Computed values

At the HSE06 hybrid DFT level, beryllium replacing gallium (Be_{Ga}) in ordered Ga₀.₁₂₅Al₀.₈₇₅N (Cm) (an ordered alloy) (remark: not checked against measurements) shows a FWHM at 300 K of the luminescence from electron capture by a centre of charge 0 of 0.70 eV.
According to DD-RSH-CAM, interstitial argon (Arᵢ) in 2H-AlN (remark: the carriers may be the host's own; a lower state may be missing; not converged with the cell's size; this method missed its lab check on levels) has a FWHM at 300 K of the luminescence from electron capture by a centre of charge +1 of 0.81 eV.
According to HSE06 hybrid DFT, indium replacing magnesium (In_{Mg}) in rutile MgF₂ (remark: a charge may not be stable; this method missed its lab check on levels) has an emission linewidth at 300 K for hole capture by the 0 charge state of 0.92 eV.
According to DD-RSH-CAM, chromium replacing tungsten (Cr_{W}) in 2H-WSe₂ (remark: this method missed its lab check on levels) has an emission linewidth at 300 K for hole capture by the -1 charge state of 0.16 eV.
According to DD-RSH-CAM, boron replacing nitrogen (B_{N}) in Si₂ON₂ (Cmc2₁) has an emission linewidth at 300 K for hole capture by the -1 charge state of 0.72 eV.
According to DD-RSH-CAM, interstitial boron (Bᵢ) in 2H-MoSe₂ (P6₃/mmc) (remark: a lower state may be missing; this method missed its lab check on levels) has an emission linewidth at 300 K for hole capture by the -1 charge state of 0.35 eV.
At the DD-RSH-CAM level, Ti on Hf's site in HfO2 (Pca21) (remark: this method missed its lab check on levels) shows an emission linewidth at 300 K for hole capture by the -1 charge state of 0.71 eV.
According to DD-RSH-CAM, boron replacing yttrium (B_{Y}) in yttrium aluminum nitride (YAl₃N₄) (Cm) (an ordered alloy) (remark: a charge may not be stable) has a FWHM at 300 K of the luminescence from electron capture by a centre of charge +1 of 0.61 eV.
At the DD-RSH-CAM level, Na on Si's site in 4H-SiC (P63mc) (on the 2a site with 4 C neighbours at a mean 1.88 Å) shows a FWHM at 300 K of the luminescence from electron capture by a centre of charge 0 of 0.40 eV.
At the HSE06 hybrid DFT level, niobium replacing indium (Nb_{In}) in zinc indium gallium oxide (ZnInGaO₄) (R3m) shows an emission linewidth at 300 K for hole capture by the +1 charge state of 0.67 eV.
At the DD-RSH-CAM level, zirconium replacing yttrium (Zr_{Y}) in YAG (Y₃Al₅O₁₂) (remark: this method missed its lab check on levels) shows an emission linewidth at 300 K for hole capture by the 0 charge state of 0.71 eV.
At the HSE06 hybrid DFT level, aluminum replacing silicon (Al_{Si}) in quartz (SiO₂) (P3₂21) (remark: a lower state may be missing; not checked against measurements) shows a FWHM at 300 K of the luminescence from electron capture by a centre of charge 0 of 0.85 eV.
According to DD-RSH-CAM, interstitial tungsten (Wᵢ) in zinc-blende ZnTe (remark: a lower state may be missing; this method missed its lab check on levels) has an emission linewidth at 300 K for hole capture by the 0 charge state of 0.26 eV.
According to HSE06 hybrid DFT, aluminum replacing lithium (Al_{Li}) in trigonal LiNbO₃ has an emission linewidth at 300 K for hole capture by the +1 charge state of 0.62 eV.
According to HSE06 hybrid DFT, tungsten replacing zinc (W_{Zn}) in cubic ZnSe has a FWHM at 300 K of the luminescence from electron capture by a centre of charge +2 of 0.34 eV.
At the HSE06 hybrid DFT level, phosphorus replacing oxygen (P_{O}) in sapphire (Al₂O₃) (remark: not checked against measurements) shows an emission linewidth at 300 K for hole capture by the -1 charge state of 0.77 eV.
At the HSE06 hybrid DFT level, chromium replacing gallium (Cr_{Ga}) in hexagonal GaN (remark: this method missed its lab check on levels) shows an emission linewidth at 300 K for hole capture by the 0 charge state of 0.58 eV.
According to HSE06 hybrid DFT, ruthenium replacing lithium (Ru_{Li}) in LiNbO3-type LiTaO₃ has a FWHM at 300 K of the luminescence from electron capture by a centre of charge +3 of 0.68 eV.
At the HSE06 hybrid DFT level, interstitial phosphorus (Pᵢ) in diamond (C) (remark: a lower state may be missing; this method missed its lab check on levels) shows a FWHM at 300 K of the luminescence from electron capture by a centre of charge +1 of 0.35 eV.
At the HSE06 hybrid DFT level, interstitial molybdenum (Moᵢ) in zinc-blende GaP (F-43m) (remark: a lower state may be missing; this method missed its lab check on levels) shows a FWHM at 300 K of the luminescence from electron capture by a centre of charge +1 of 0.23 eV.
According to HSE06 hybrid DFT, vanadium replacing silicon in alpha-Si₃N₄ (on the 6c site with 4 N neighbours at a mean 1.74 Å) (remark: this method missed its lab check on levels) has a FWHM at 300 K of the luminescence from electron capture by a centre of charge 0 of 0.69 eV.
At the DD-RSH-CAM level, vanadium (V, which isn't a vacancy) on Ti's site in rutile TiO2 (P42/mnm) (remark: a charge may not be stable; this method missed its lab check on levels) shows an emission linewidth at 300 K for hole capture by the -1 charge state of 0.71 eV.
According to HSE06 hybrid DFT, interstitial silver (Agᵢ) in beta-Ga₂O₃ (remark: a lower state may be missing; this method missed its lab check on levels) has a FWHM at 300 K of the luminescence from electron capture by a centre of charge +2 of 0.63 eV.
According to DD-RSH-CAM, Ge on As's site in In3AlAs4 (P-43m) (an ordered alloy) (remark: not converged with the cell's size; this method missed its lab check on levels) has a FWHM at 300 K of the luminescence from electron capture by a centre of charge 0 of 0.26 eV.